{"formula": "silicon", "sg": "Fd-3m", "case": "interstitial iron atom at a 30° Shockley partial dislocation, Burgers vector 1/6⟨112⟩, line along ⟨110⟩, glide plane (111), core structure: glide set, with its core atoms paired along the line, one defect per 15.4 Å of line", "xc": "HSE06 on r2SCAN geometries", "remark": "not checked against measurements", "most stable charge state (at the core, Fermi level at mid-gap) [e]": 1, "most stable charge state (in the bulk, Fermi level at mid-gap) [e]": 1, "transition level above the bulk valence band (+1/0, at the core) [eV]": 0.62, "transition level above the bulk valence band (+1/0, in the bulk) [eV]": 0.75}